Computed values

Compound, System, Theory, Remark, Shortest bond length W-W [Å], Longest bond length W-W [Å], Bond length W-Al (to the adsorbate) [Å]
clean W(110) surface, "surface W atom (bonded to 10 W, and to Al of the adsorbate; level with the adsorbate-free surface's top heavy atom) beside intact adsorbed AlCl3, coverage 0.88 per nm²", r²SCAN+rVV10, "at best metastable, as a reacted form is lower", 2.69, 3.17, 2.70